Calculated properties

Q: What does HSE give for monoclinic vanadyl selenite (VO(SeO3)) (P2_1/c) (remark: the magnetic order is undecided)?
A: The net magnetization is 0.00 μ_B/atom.

Q: What does r²SCAN give for AgCuAl2O4 (P-6m2)?
A: The net magnetization is 0.00 μ_B/atom.

Task: estimate the r²SCAN+U+rVV10 result for triclinic Cu1 F6 Pb1 (P-1).
Answer: net magnetization 0.00 μ_B/atom

Q: What does r²SCAN+U give for monoclinic Ca2 Mo1 O6 Ta1 (P2_1/m)?
A: The net magnetization is 0.00 μ_B/atom.

Task: estimate the vdW-DF3-opt2 result for SbTe (P-3m1).
Answer: net magnetization 0.00 μ_B/atom

Q: What does r²SCANh give for AgCu23Ta8Se32 (P-42m)?
A: The net magnetization is 0.00 μ_B/atom.

Q: What does r²SCAN give for rhombohedral Ga1 Si5 Sn18 Zr30 (R-3m)?
A: The net magnetization is 0.00 μ_B/atom.

Task: estimate the PBE0 result for monoclinic Ca3 F40 Sn1 Ti8 (Cm).
Answer: net magnetization 0.00 μ_B/atom

Q: What does r²SCAN+rVV10 give for orthorhombic In1 S3 Sm1 (Pmc2_1) (remark: 4f moments left out)?
A: The net magnetization is 0.00 μ_B/atom.

Q: What does r²SCAN give for orthorhombic Si3 Zr2 (Fmmm)?
A: The net magnetization is 0.00 μ_B/atom.

Q: What does r²SCAN+D4 give for Cd2Si2As3P (C2)?
A: The net magnetization is 0.00 μ_B/atom.

Task: estimate the r²SCAN+rVV10 result for orthorhombic europium(III) bromide (EuBr3) (Cmcm) (remark: the magnetic order is undecided).
Answer: net magnetization 1.51 μ_B/atom